the N-doped (11-24)[1-100] symmetric tilt grain boundary in hcp Ru (interstitial, 1.55 solute atoms per nm²) was studied in r²SCAN, where its shortest N–Ru interatomic distance equals 1.90 Å, its Bader charge of the N solute equals -1.02 e and its extra boundary-normal displacement of the grains compared with the clean boundary (positive = expansion) equals 0.07 Å.
the gas-phase dissociative ionization e⁻ + Ta(NtBu)(OH)3 → Ta(OH)3 + NtBu⁺ (rearranged) + 2 e⁻ was studied in ωB97M-V//ωB97X-D3(BJ) (remark: not checked against measurements), where its thermochemical onset at 0 K equals 11.75 eV.
Within r2SCAN ΔSCF on r2SCAN+rVV10 geometries, a surface O atom (bonded to H and Si, and to Hf of the adsorbate; level with the adsorbate-free surface's top heavy atom) beside the adsorbed product of the step O-Hf(C5H5)(NMe2)2* → O-Hf(C5H5)(NMeCH2)* + HNMe2 (earlier: HfCp(NMe2)3 binds at O-H and loses NMe2 as HNMe2) on (101)-oriented α-cristobalite SiO<sub>2</sub> with a single-silanol surface concentration of 4.9 × 10¹⁴ cm⁻² (coverage 0.61 per nm²) (remark: its lab check passed, but had no case like this; the product may have lower forms) is found to have an O 1s core-level binding energy (CLBE, from the surface's pre-adsorption vacuum level, aligned to one measured peak) of 539.44 eV, an O 1s chemical shift referenced to the substrate's own O 1s line of 1.47 eV, an initial-state term of ΔE<sub>B</sub>(O 1s) relative to the substrate line of 1.40 eV and a relaxation contribution to the O 1s chemical shift with respect to the substrate peak of 0.07 eV.
Within r2SCAN ΔSCF, a Zn atom (with a share of the trapped electrons; neighbours O at 2.00, 2.07 and 2.14 Å; nearest metal Ga at 2.55 Å; 1.75 Å from the defect) at an O vacancy (charge 0; the missing O was bonded to 1 Ga and 2 Zn; nearest metals Ga at 1.6 Å, Zn at 1.7 Å, Zn at 2.1 Å, Zn at 2.9 Å and Ga at 3.0 Å) in a-InGaZnO<sub>4</sub> at a low density of 5.24 g/cm³ (remark: not checked against measurements; a learned potential made the glass; includes a lasting rearrangement of the glass) is found to have a core-electron binding energy shift ΔCEBE of Zn 2p from the Zn mean in the defect-free film of -0.01 eV.
Within PBEsol ΔSCF on r2SCAN+rVV10 geometries, an N atom (in C2H6N; bonded to 2 C, and to Al of the surface) of reacted Ta(NMe2)5 (split into C8H24N4Ta (on Al and O) and C2H6N (on Al)) on Al<sub>2</sub>O<sub>3</sub>(0001) (α phase, clean surface) (coverage 0.73 per nm²) (remark: not checked against measurements; other products may be lower) is found to have a core-level N 1s binding-energy shift (relative to N bonded to 2 C and Ta in gaseous Ta(NMe2)5, the mean over its unlike such atoms) of -0.80 eV.
Within r2SCAN+rVV10, H<sub>2</sub>O on clean RuAl(110) (coverage 1.00 per nm², intact) (remark: this method missed its lab check) is found to have an adsorption energy (negative if bound) of -0.66 eV.
The reaction Ru(dmbd)(CO)3 → C9H9O3Ru* + H* (by C-H scission; Ru(dmbd)(CO)3 = tricarbonyl(2,3-dimethylbutadiene)ruthenium) on Pt(111) (clean surface) (1.07 nm² cell) was studied in r2SCAN+rVV10 (remark: not checked against measurements; its electronic state is in doubt), where its reaction energy from the separated reactants to the adsorbed products equals -3.24 eV.
adsorbed SiHBr<sub>3</sub> on the Si termination of C49-TiSi<sub>2</sub>(021) (indexed with a < c < b) was studied in rev-vdW-DF2, where its longest Br-Si bond length in the adsorbate equals 2.22 Å and its intra-adsorbate Si–H bond length equals 1.48 Å.
Within RPBE on rescaled r2SCAN geometries, the Al-Mn pair (Al on Cu's site and Mn on Cu's site) in Cu (space group Fm-3m) (108-site supercell, 2.65 Å apart, on lattice sites 2.53 Å apart, sharing 4 host neighbours) (remark: the same calculation in r2SCAN missed its lab check on indium's pairs in Cu and Ag) is found to have a pair binding energy (positive when binding is favorable) of -0.043 eV.
Within LAK ΔSCF on r2SCAN geometries, a Ga atom (neighbours O at 1.86, 1.88 and 1.90 Å; H at 1.58 Å; nearest metal Zn at 3.08 Å; 1.58 Å from the defect) at interstitial H (charge -1; as H on metal; nearest metals Ga at 1.6 Å, In at 2.5 Å, Zn at 3.3 Å, Zn at 3.3 Å and In at 3.3 Å) in amorphous multicomponent oxide with In, Ga and Zn cations in a mole ratio of 2:2:1 (remark: not checked against measurements; a learned potential made the glass; usually not the lowest form at this charge; without the cell's charged background, about 0.2 eV higher per unit of positive charge) is found to have a core-electron binding energy shift ΔCEBE of Ga 2p from the Ga mean in the defect-free film of -0.37 eV.
Within PBEsol on rescaled r2SCAN geometries, a free-standing 0.48 nm diameter [100] nanowire of TiN (space group Fm-3m) (8 atoms per repeat, as Ti4N4) (remark: not checked against measurements) is found to have an energy ΔE above the bulk crystalline phase (T = 0 K) of 1.068 eV atom⁻¹ and an excess energy normalized by the nominal surface area at 0 K of 2.18 J/m².
Within harmonic transition-state theory on optB88-vdW//rev-vdW-DF2, the reaction SiI<sub>2</sub>OH* → SiI<sub>2</sub>* + OH* on Ru/Si-terminated CsCl-type RuSi(110) (remark: the same calculation in rev-vdW-DF2 missed its lab check on barriers) is found to have a log10(k<sub>f</sub>/s⁻¹) at 200 °C of 0.8, a log10(k<sub>f</sub>/s⁻¹) at 300 °C of 2.8, a log10(k<sub>f</sub>/s⁻¹) at 400 °C of 4.3 and a log10 k<sub>b</sub> (s⁻¹ per site, unit coverages) at 300 °C of 11.3.